r²SCAN gives a neutral Cu vacancy in Hf₄RhCu (P4/mmm) (periodic cell with 24 atoms) a density of states within about 0.4 eV of the Fermi level of 0.724 states/eV per atom.
HSE03 gives a Zr substitutional on Ti in Ti₂TaMn (P4/mmm) (site fraction 1/16) a density of states within about 0.4 eV of the Fermi level of 0.667 states/eV per atom.
optB88-vdW gives As substituting for Pt in Pt2In3 (P-3m1) (1 in 12) a density of states within about 0.4 eV of the Fermi level of 0.291 states/eV per atom.
HSE12s gives Ta substituting for Yb in YbRhIn5 (P4/mmm) (1 in 4) (remark: doubtful) a density of states within about 0.4 eV of the Fermi level of 0.256 states/eV per atom.
v2-sregTM gives a neutral F interstitial in Ag₃VF₈ (C222) (periodic cell with 36 atoms) a density of states within about 0.4 eV of the Fermi level of 0.412 states/eV per atom.
HSE06 predicts that a neutral Rh-on-Ni antisite in YRhNiB2C (I-4m2) (30-atom cell) has a density of states within about 0.4 eV of the Fermi level of 0.170 states/eV per atom.
HSE06 predicts that SrLaY2Co (P4/mmm) has a density of states within about 0.4 eV of the Fermi level of 0.887 states/eV per atom.
MS-B86bl gives a neutral Ti vacancy in TiPdZn₂ (F4̄3m) (periodic cell with 32 atoms) a density of states within about 0.4 eV of the Fermi level of 0.547 states/eV per atom.
OFR2 gives Ge substituting for Sn in SrMg2SnSi (I4mm) (1 in 5) a density of states within about 0.4 eV of the Fermi level of 0.322 states/eV per atom.
mTASK predicts that TaS₂ (Cm) has a density of states within about 0.4 eV of the Fermi level of 0.469 states/eV per atom.
HISS gives Ti6N (P-31m) a density of states within about 0.4 eV of the Fermi level of 0.433 states/eV per atom.
LDA gives a neutral Ag vacancy in Mg₂Au₉Ag (P4/mmm) (periodic cell with 48 atoms) a density of states within about 0.4 eV of the Fermi level of 0.292 states/eV per atom.
LDA gives a W substitutional on vanadium in MgV₂O₄ (I4₁/amd) (site fraction 1/8) a density of states within about 0.4 eV of the Fermi level of 0.599 states/eV per atom, a spin polarisation near the Fermi level of 1.86 %, a net spin moment of the cell of 2.425 μB and a largest spin moment on one atom of 1.742 μB.
r²SCAN gives a neutral Cr vacancy (site 2 of 2) in MoCrC₂ (P3̄m1) (periodic cell with 32 atoms) a density of states within about 0.4 eV of the Fermi level of 0.515 states/eV per atom.
GGA-PBEsol gives Ba₄CuAu₂ (C2/m) a density of states within about 0.4 eV of the Fermi level of 0.775 states/eV per atom, a shear modulus (Hill average) of 9.86 GPa, a Young's modulus (Hill average) of 25.67 GPa, a highest zone-centre vibration of the computed cell of 160.2 cm⁻¹, a Poisson's ratio (Hill average) of 0.301 and a longitudinal speed of sound in a polycrystal of 2.328 km/s.
r²SCAN gives a Zr substitutional on Hf in Hf₂Ti₃Si₄ (P2₁/c) (site fraction 1/8) a density of states within about 0.4 eV of the Fermi level of 0.558 states/eV per atom.